Computed values

Within DFT-HSE06, the (010) monoclinic Hf2RuSi2 surface (space group C2/m, No. 12) (6.0 Å slab) (remark: doubtful: it includes the strain energy of another functional's geometry) is found to have a surface energy γ of 2.69 J/m².
The (10-10) surface of BaGdO3 (space group R-3c) (3.6 Å film) was studied in DFT-r2SCAN (remark: doubtful: the cells may differ in a second way, such as a distortion that only some of them made, so their differences needn't come from the stated change), where its surface energy γ equals 0.76 J/m².
Within DFT-r2SCAN, the (100) tetragonal PtS4Y5 surface (space group I4/mmm, No. 139) (5.9 Å slab) is found to have a surface energy γ of 1.22 J/m².
the (001) monoclinic GaLa2N3 surface (space group C2/c, No. 15) (11.9 Å slab) was studied in DFT-PBEsol, where its surface energy γ equals 1.34 J/m².